crystal, symmetry, system, theory, remark, In 3d XPS chemical shift vs. the equivalent site in the defect-free crystal [eV], In 3d binding energy minus its site-averaged value in the defect-free lattice [eV]
ZnGaInO4, P2/m, "(V_O–V_O) defect complex, Ga and Zn ordered in rows, charge +2, on the O site with 1 Zn at 1.98 Å and 3 In at 2.15 to 2.17 Å, atom: In with 4 O at 2.16 to 2.30 Å, 2.0 Å from the defect", PBEsol ΔSCF on r2SCAN geometries, "such values missed their lab check, which had only other elements", 0.60, 0.58